When Sc3Ta5B18 (R32) is calculated with r2SCAN, the magnetic moment is 0.00 μB per atom.
We ran r2SCAN on In₈Pb₂Sn (P-3m1) and found that its magnetic moment is 0.00 μB per atom.
When Si7P8 (C2/m) is calculated with HSE06, the magnetic moment is 0.00 μB per atom.
When Nd3AlSe6 (Cmc21) is calculated with HSEsol (remark: 4f moments left out), the magnetic moment is 0.00 μB per atom.
We ran r2SCAN on Ga₂O₆Sr₃ (I4/mmm) and found that its magnetic moment is 0.00 μB per atom.
We ran r2SCAN on Zn8Zr7TiN16 (Pm) and found that its magnetic moment is 0.00 μB per atom.
When Al₅Zn₄Zr₃ (Pmmm) is calculated with r2SCAN, the magnetic moment is 0.00 μB per atom.
When CaAlO(BO3) (Cccm) is calculated with r2SCAN, the magnetic moment is 0.00 μB per atom.
We ran r²SCAN+U on Ag₂MoO₄ (silver(I) molybdate) (Fd-3m) and found that its magnetic moment is 0.00 μB per atom.
When AgAlHgMgO₄ (P2/m) is calculated with r²SCAN+rVV10, the magnetic moment is 0.00 μB per atom.
We ran HSE06 on HgO₂Zn (R-3m) and found that its magnetic moment is 0.00 μB per atom.
We ran PBEsol on CaLa₃Si₈ (P6/mmm) and found that its magnetic moment is 0.00 μB per atom.
We ran r2SCAN on La₂NbO₈Ta (Cm) and found that its magnetic moment is 0.00 μB per atom.
When Sc5S4Cl2 (P-3m1) is calculated with r2SCAN, the magnetic moment is 0.00 μB per atom.
When Ba2Ni2Ir (R-3m) is calculated with r²SCAN+rVV10, the magnetic moment is 0.00 μB per atom.
When Tl2GaGe2Si2BO12 (C2/c) is calculated with r2SCAN, the magnetic moment is 0.00 μB per atom.
We ran r2SCAN on Pt₂Se₄Th (P4₂/mmc) and found that its magnetic moment is 0.00 μB per atom.
We ran PBEsol on HfTe (P-6m2) and found that its magnetic moment is 0.00 μB per atom.
We ran r²SCAN+U on β-PtO2 (Pnnm) and found that its magnetic moment is 0.00 μB per atom.
When LaNNa₃ (P4/mmm) is calculated with r2SCAN, the magnetic moment is 0.00 μB per atom.
When Fe₂GdNaO₁₂Ti₄ (P4₂mc) is calculated with r²SCAN+U (remark: the magnetic order is undecided), the magnetic moment is 0.75 μB per atom.
We ran r2SCAN on Fe₆GeKSe₆Te₂ (Imm2) and found that its magnetic moment is 0.00 μB per atom.
When ZrSiO4 (I41/amd) is calculated with r2SCAN, the magnetic moment is 0.00 μB per atom.
When AgHfMg₂Rh₂ (P4/mmm) is calculated with PBEsol, the magnetic moment is 0.00 μB per atom.
When Tb2MgGe2 (P4/mbm) is calculated with r2SCAN (remark: 4f moments left out), the magnetic moment is 0.00 μB per atom.
When B₅La₃Rh₉Si (P-6m2) is calculated with r2SCAN, the magnetic moment is 0.00 μB per atom.
When InO₂Y (Cm) is calculated with r2SCAN, the magnetic moment is 0.00 μB per atom.
We ran r2SCAN on Al₄NiZn (P4/mmm) and found that its magnetic moment is 0.00 μB per atom.
We ran r2SCAN on Ba₃O₆PbRu (R-3c) and found that its magnetic moment is 0.00 μB per atom.
We ran r2SCAN on kesterite Ag₂GeS₄Zn and found that its magnetic moment is 0.00 μB per atom.
We ran r²SCAN+rVV10 on GeAs2Te4 (Cm) and found that its magnetic moment is 0.00 μB per atom.
We ran r2SCAN on Cu₃Ge₂P₆Si₃ (I-43m) and found that its magnetic moment is 0.00 μB per atom.